## Rb2LiBiCl6 (P4/mmm)
DFT (LDA) results
calculated lowest direct band-gap energy E_dir: 1.337 eV

## cubic perovskite lithium metatantalate
HSE06@PBE results
calculated lowest direct band-gap energy E_dir: 4.917 eV
expt.: LiTaO3 (R3c): smallest direct gap 4.9 eV (298 K)